{"formula": "Co₂Ga₃", "sg": "#164", "xc": "PBEsol+DMFT", "largest paramagnetic-state d-shell local moment at long times [μB]": 0.211, "largest equal-time local magnetic moment of any d shell [μB]": 1.384, "quasi-particle mass in units of the bare band mass": 1.411}
{"formula": "Fe₆GaGe", "sg": "#123", "case": "under biaxial strain of +1.5% in the (001) plane", "xc": "PBEsol+DMFT", "largest paramagnetic-state d-shell local moment at long times [μB]": 1.838, "largest equal-time local magnetic moment of any d shell [μB]": 2.337}
{"formula": "Cr₂MnNbO₈", "sg": "#8", "xc": "PBEsol+DMFT", "largest paramagnetic-state d-shell local moment at long times [μB]": 2.922, "largest equal-time local magnetic moment of any d shell [μB]": 3.107}
{"formula": "In₂Ni₃Pd₂", "sg": "#12", "xc": "PBEsol+DMFT", "largest paramagnetic-state d-shell local moment at long times [μB]": 0.322, "largest equal-time local magnetic moment of any d shell [μB]": 1.010, "quasi-particle mass in units of the bare band mass": 1.813}